chalcopyrite ZnSnP2 [I-42d] by CHGNet 0.3.0 (machine-learned potential) -> bulk elastic modulus 61 GPa; vs lab value: bulk modulus = 69.4 GPa (chalcopyrite, 298 K)
CaHfMn4Si4 (calcium hafnium manganese silicide) [C2/m] by DFT (r2SCAN) -> DOS within ~0.2 eV of E_F 0.494 states/eV per atom, near-E_F spin polarization -21.97 %, largest atomic spin magnetic moment 2.410 μB
scandium orthoaluminate [R32] by DFT-PBE -> E_f -3.2 eV per atom
CuKBrI [R3m], 1.5 GPa by GLLB-SC -> m_e* 0.27 m_e
Cr7SbO12 [Cm] by DFT (r2SCAN) -> largest atomic spin magnetic moment 3.110 μB
Mn3Ni9Ge4 [P4/mmm] by DFT-PBE -> E_f -0.2 eV per atom
ordered FeS0.5Se0.5 [P21/m] by DFT-PBE -> E_f -0.2 eV per atom
Ga3AlO6 [Cm] by r2SCAN+D3(BJ)-ATM (remark: doubtful: it includes the strain energy of another functional's geometry) -> E_f -2.4 eV per atom
PbBi2RuO6 [R32], at 6 GPa by DFT (r2SCAN) -> lattice parameter along the a axis 6.116 angstrom, c-axis lattice parameter 14.52 angstrom, density 8.708 g cm⁻³, average distance from each atom to its closest neighbor 2.039 angstrom, avg. NN distance at the Ru site (3 neighbors) 1.796 angstrom
MnCoAl2 intermetallic [P4/mmm] by DFT-PBEsol -> volume 12 A^3/atom
Sr2RuSnO6 (strontium ruthenium tin oxide) [P4/mbm] by DFT-PBE -> DOS within ~0.4 eV of E_F 0.269 states/eV per atom, near-E_F spin polarization -48.46 %, largest atomic spin magnetic moment 1.390 μB, total energy with respect to the I4/m-ordered phase -28.52 meV per atom
ordered In0.25Al0.75P [R3m] by GW (G0W0 from PBE) -> theoretical VBM–CBM gap 1.9 eV
fcc copper by DFT-PBE -> DOS within ~0.2 eV of E_F 0.308 states/eV per atom, average Fermi velocity 10.76 10⁵ m/s, Hill shear modulus 51.18 GPa, VRH-averaged elastic modulus E 136.9 GPa, elastic constant C11 176.3 GPa, elastic constant C12 123.0 GPa; vs lab value: shear modulus = 46.4 GPa (polycrystal, 293 K, annealed electrolytic copper), Young's modulus = 125 GPa (fcc, 298 K), C11 = 168.4 GPa (cubic, single crystal, 298 K), C12 = 121.4 GPa (fcc)
AgCo intermetallic [P-6m2] by EAM (force field) -> bulk elastic modulus 143 GPa
Ti2Ta2CN [Pm], in the unit cell of Hf2Ti2CN by rev-vdW-DF2 -> DOS within ~0.2 eV of E_F 0.512 states/eV per atom
SnO, sheet by DFT (LDA) -> E_vac − E_VBM 5.8 eV
LiInPtSn [F-43m] by WC+SOC -> DOS within ~0.2 eV of E_F 0.279 states/eV per atom, average Fermi velocity 7.876 10⁵ m/s
WMo2Si6 [C222], +2% uniaxial strain along [100] by DFT-PBEsol (remark: without LO-TO splitting) -> highest Γ-point phonon frequency 424 cm⁻¹
TaNbS5 [P2/m] by DFT-PBEsol -> m_e* 0.41 m_e
BeCu2SiC2 [P-6m2] by rev-vdW-DF2 -> DOS within ~0.2 eV of E_F 0.228 states/eV per atom
ZnSiCl6 [P3] by revTPSS -> theoretical VBM–CBM gap 2.1 eV
Fe3Co4Pt [I4/mmm] by DFT-PBE -> magnetization M 1.9 μB/atom
SnHf2GeO8 [Cmmm], (001) biaxial strain, ε = +1% by DFT-PBE -> harmonic average of the effective mass of holes over crystal directions 1.821 m_e
CoAgRu intermetallic [I4mm] by DFT-PBEsol -> magnetization M 0.1 μB/atom
Ba2CuCrF8 (barium copper chromium fluoride) [Fmmm], (100) biaxial strain, ε = +0.75% by DFT-PBE -> distance from F to its farthest first-shell neighbor 1.967 angstrom, strain component in the direction normal to (100) -0.686 %
Al4P3As [Pmm2] by PET-MAD-S 1.6 (machine-learned potential) -> E_f -0.7 eV per atom
Fe2PtNi intermetallic [Pmm2], (010) biaxial strain, ε = -0.5% by CHGNet 0.3.0 (machine-learned potential) -> volume 12 A^3/atom
Ta2HfSi6 [C222] by DFT-PBE -> volume 15 A^3/atom
Sc3Co2Ge3 [Cmcm], -2% biaxial strain in the (001) plane by MACE-MPA-0 (machine-learned potential) -> total energy per atom referenced to zero strain 7.869 meV per atom, mean in-plane stress σ_∥ (positive = tensile) -3.939 GPa
H2CoO2 [P-3m1], -1.5% biaxial strain in the (0001) plane by rev-vdW-DF2 -> magnetization M 0.6 μB/atom
zirconium orthosilicate [I41/amd], (100) biaxial strain, ε = -1.5% by PW91 -> m_e* 2.96 m_e
GeGa2Te4 [I-4m2], in the unit cell of GeSc2Te4 by hybrid DFT (HSE06) -> theoretical VBM–CBM gap 0.0 eV